Simulation summary

Calculations on a two-dimensional crystal of ordered Hf0.5Zr0.5Se2 (space group C2/m) (2-layer-thick film) with HSE06@PBE yield an electron affinity of 4.78 eV.
With r²SCAN, we obtain for the (10-10) surface plane of ZrTi2N3 (space group P-3m1) (10.6 Å thick layer) a mean distance to the nearest neighbour of 2.054 Å, a distance between the film's outermost nuclei of 9.466 Å and a shortest distance between two atoms of 1.948 Å.
With DFT-LDA, we obtain for the (110) surface of MgHgS2 (space group P4/mmm) (10.9 Å film) a theoretical band gap of 0.00 eV.
Calculations on the (1 0 0) surface plane of HfO2 (space group Pca21) (7.9 Å thick layer) with GGA-PBE yield an ionization potential of 7.07 eV.